Computed values

When Rb2KWF6 [Fm-3m] is calculated with r2SCAN+U, the Rb 4p orbital occupancy per atom is 6.0, the occupied Rb 4p band center relative to the valence band maximum is -11.21 eV, the K 3p orbital occupancy per atom is 6.0, the occupied K 3p band center relative to the valence band maximum is -12.71 eV, the W 5d orbital occupancy per atom is 3.8 and the occupied W 5d band center relative to the valence band maximum is -2.53 eV.
We ran r2SCAN+U+rVV10 on Cl9Cs3Cu2Mn [P-3m1, no. 164] and found that its on-site magnetic moment m_Cu is -0.42 μB and its on-site magnetic moment m_Mn is 4.25 μB.
When AuO3Y [P21/m, no. 11] is calculated with r2SCAN, the stiffness matrix element C46 is 5.4 GPa.
When Co3Se2Sn2 [R-3m, no. 166] is calculated with r2SCAN (remark: metallic, and in good metals electrons carry most of the heat), the Pugh's ductility index (B/G) is 1.95, the longitudinal sound velocity is 4.59 km s⁻¹, the transverse elastic wave velocity v_t is 2.53 km s⁻¹, the average elastic wave velocity v_m is 2.82 km s⁻¹, the characteristic Debye temperature Θ is 330 K and the κ_L,min is 0.83 W/mK.